Calculated properties

[HSE06 hybrid DFT] α-Al2O3, aluminum-site iron, charge -2, spin 3/2, about C3 symmetry, nucleus: Al with 6 O at 1.83 to 1.99 Å, 3.38 Å from the atom with the most spin, mean of 3 alike (remark: the isotropic part lacks core polarization): ²⁷Al isotropic hyperfine coupling constant = 0.32 MHz, axial part b of the aluminum-27 hyperfine interaction (A∥ = A_iso + 2b) = 0.53 MHz
[HSE06 hybrid DFT] AlN, aluminum vacancy paired with hydrogen at an interstitial site, charge +1, spin 3/2, about Cs symmetry, nucleus: Al with 4 N at 1.87 to 1.90 Å, 1.9 Å from the atom with the most spin, mean of 2 alike (remark: a state with opposed spins is lower; the ground state is unsure; the isotropic part lacks core polarization): ²⁷Al isotropic hyperfine coupling constant = -8.59 MHz, axial part b of the aluminum-27 hyperfine interaction (A∥ = A_iso + 2b) = 0.44 MHz